Computed values

Formula	Functional	B-L bond length in the reactant (L = leaving ligand, bound through C) [Å]	Summed Wiberg-Mayer bond order to the departing ligand	Relaxed bond force constant k_relaxed for the bond that dissociates [N/m]	Bader charge of the leaving ligand in the reactant [e]	Electronic bond dissociation energy without fragment relaxation [kJ mol⁻¹]
gas-phase reaction BH2(tBu) → BH2 + tBu	PBE0-D3(BJ)	1.555	1.00	362	-0.64	447